Calculated properties

Crystal  Case  Functional  Remark  Trap energy E_T − E_V for the +1/0 transition, with respect to the a-InGaZnO4 valence band [eV]
O vacancy whose neighbors include 2 N in place of 2 O, near the interface of a-SiO2 on a-InGaZnO4  0.3 Å into the a-SiO2 from interface 1  r2SCAN  one site in one model; a metastable level in HSE06; the defect moves or rebonds away from this site; includes a wider rearrangement of the stack; the same calculation in HSE06 missed its lab check  0.37